First-principles data

With BEEF-vdW, we obtain for the (10-10) surface of Y6GaSn2 in P-62m (7.1 Å film) a N(E) within ~0.2 eV of E_F of 1.571 states/eV per atom. With LDA, we obtain for the (001) Ti6CN3 surface in P21/m (8.3-Å-thick slab) a N(E) within ~0.2 eV of E_F of 0.635 states/eV per atom. With TM, we obtain for CaLa2Cu3 in P4/mmm a N(E) within ~0.2 eV of E_F of 0.895 states/eV per atom. Calculations on the (010) Sr2Ga2Ge surface in C2/m (8.4-Å-thick slab) with HSE06 yield a N(E) within ~0.2 eV of E_F of 0.460 states/eV per atom. With r2SCAN+SOC, we obtain for YAuSi in P-6m2 a N(E) within ~0.2 eV of E_F of 0.477 states/eV per atom and an average band velocity magnitude at E_F of 5.398 10⁵ m/s. With HSE06, we obtain for the (001) Hf2Au8Zn surface in Immm (12.7-Å-thick slab) a N(E) within ~0.2 eV of E_F of 0.322 states/eV per atom. Calculations on Y4IrAg3 in P4/mmm with PBEsol yield a N(E) within ~0.2 eV of E_F of 0.760 states/eV per atom. Calculations on the (100) CaNiSi3 surface in I4mm (4.0-Å-thick slab) with LDA (remark: doubtful) yield a N(E) within ~0.2 eV of E_F of 0.604 states/eV per atom. Calculations on the (110) HfTa3Si2 surface in Fmm2 (4.4-Å-thick slab) with HSE06 yield a N(E) within ~0.2 eV of E_F of 0.581 states/eV per atom. With LDA, we obtain for YScSe2 in P-3m1 a N(E) within ~0.2 eV of E_F of 0.671 states/eV per atom and an average band velocity magnitude at E_F of 3.617 10⁵ m/s. Calculations on the (100) face of orthorhombic calcium ferrate(IV) (7.9-Å-thick slab) with r2SCAN+rVV10 yield a N(E) within ~0.2 eV of E_F of 0.099 states/eV per atom, a spin polarisation of the electronic states near the Fermi level of 98.67 % and a highest spin magnetic moment among all atomic sites of 3.332 Bohr magnetons. Calculations on the (110) L21 GdPd2In surface (4.8-Å-thick slab) with r2SCAN (remark: doubtful) yield a N(E) within ~0.2 eV of E_F of 0.474 states/eV per atom. Calculations on the (10-10) MgGdAg surface in P-62m (6.6-Å-thick slab) with PBEsol (remark: not the ground state; doubtful: the cell's symmetry or starting geometry may have kept it from a lower structure) yield a N(E) within ~0.2 eV of E_F of 2.806 states/eV per atom and a spin polarisation of the electronic states near the Fermi level of -65.34 %. Calculations on the (110) surface of ZrRhCuIn in F-43m (6.8 Å film) with r2SCAN yield a N(E) within ~0.2 eV of E_F of 0.621 states/eV per atom. Calculations on the (110) FeCo3Ga2 surface in P4/mmm (8.0-Å-thick slab) with PBEsol yield a N(E) within ~0.2 eV of E_F of 0.723 states/eV per atom, a spin polarisation of the electronic states near the Fermi level of -29.46 % and a highest spin magnetic moment among all atomic sites of 2.850 Bohr magnetons. With PBEsol, we obtain for the (001) BaCa2Sn surface in Cmcm (4.5-Å-thick slab) a N(E) within ~0.2 eV of E_F of 1.202 states/eV per atom.